Simulation summary

formula & symmetry & case & theory & remark & result \\
\hline
Mo(CH$_{3}$C(O)CHC(CH$_{2}$)O)(acac)(ads) → Mo(acac)(ads) + CH$_{3}$C(O)CHC(CH$_{2}$)O(ads) on Mo(111) & - & acac: acetylacetonate & optB88-vdW//rev-vdW-DF2 & the same calculation in rev-vdW-DF2 missed its lab check; close to its periodic image, so may depend on the cell's size; the barrier may be far too high, as the path may not begin at the reactant's lowest pose & activation barrier from the adsorbed reactant 0.58 eV \\
Ge(OH)$_{3}$-OSiH$_{3}$ + H$_{3}$O⁺ acid hydrolysis reaction (aqueous, Ge-O cleavage, SiGe oxide cluster model) & - & 4 extra explicit H2O, [etchant] = 1 M, associative pathway & LC-ωPBE-D3(BJ)/SMD//B3LYP-D4 & this method missed its lab check; probably too high, as the hydronium must stay beside the bond & Gibbs energy barrier at 25 °C (largest rise from the reactants or any minimum reached first) 58.0 kJ/mol; log10 of the Eyring rate per bond in s⁻¹ (25 °C, 1 mol/L of etchant) 2.6 \\
the gas-phase ion-pair formation e⁻ + MnCp(C2Me2)(CO) → MnCp(C2Me2)⁻ + CO⁺ + e⁻ & - & C2Me2: 2-butyne & PBE0-D3(BJ)//ωB97X-D3(BJ) & not checked against measurements; a ground state's spin is unsure & thermochemical threshold energy at 0 K 14.49 eV \\
W2C & P-31m & Cl trapped at a vacancy of C, the lowest of the inequivalent C sites & r²SCAN+rVV10 on rescaled r²SCAN geometries & not checked against measurements; includes the vacancy's move to another kind of site & log10 of the vacancies per host atom needed to trap half of the Cl (100 °C) -13.7; log10 of the vacancies per host atom needed to trap half of the Cl (400 °C) -8.0; log10 of the vacancies per host atom needed to trap half of the Cl (800 °C) -5.3 \\